Computed values

| Crystal | Space group | System | Functional | Remark | Result |
|---|---|---|---|---|---|
| AlMo | Cmcm, no. 63 | - | DFT-PBEsol | - | volume 14.9 Å³/atom |
| Ca₃Ge₄Sr | Cm, no. 8 | +1% uniaxial strain along [100] | PET-OMAD-S (machine-learned potential) | without LO-TO splitting | highest Γ-point phonon frequency 210 cm-1 |
| Al₂AsIn₂Sb₃ | C2, no. 5 | - | DFT-PBEsol | - | CBM effective mass 0.04 m₀ |
| D022 Ni₃V | I4/mmm, no. 139 | - | SG4 | - | density of electronic states g(E) within roughly 0.2 eV on either side of the Fermi level 0.660 states/eV per atom; ⟨vF⟩ 2.729 10⁵ m/s |
| ScBiO3 | Cc | +1.5% biaxial strain in the (100) plane | DFT-r2SCAN | - | computed Eg (direct) 3.473 eV |
| MgCdTe2 | P-4m2 | +2.4% biaxial strain in the (001) plane | LAK | - | volume 36.6 Å³/atom |
| AlBCr₂ | P6₃/mmc, no. 194 | - | DFT-r2SCAN | - | volume 11.2 Å³/atom |
| Ba₂BrInO₃ | P4/nmm, no. 129 | - | DFT-r2SCAN | - | volume 20.2 Å³/atom |
| Y2CuZnP2O2 | P-4m2 | - | BEEF-vdW | - | volume 16.3 Å³/atom |
| IrRh3 | Pm-3m | - | DFT-PBEsol | - | density of electronic states g(E) within roughly 0.2 eV on either side of the Fermi level 1.228 states/eV per atom; ⟨vF⟩ 5.018 10⁵ m/s; ħω_p (directional average) 9.506 eV; orientation-averaged ρλ product 3.616 10⁻¹⁶ Ω m² |
| Zn3CdSb8 | P1 | - | DFT-PBEsol | - | volume 31.6 Å³/atom |
| Hf₃NbRu₂ | I-4m2, no. 119 | - | DFT-r2SCAN | - | volume 18.0 Å³/atom |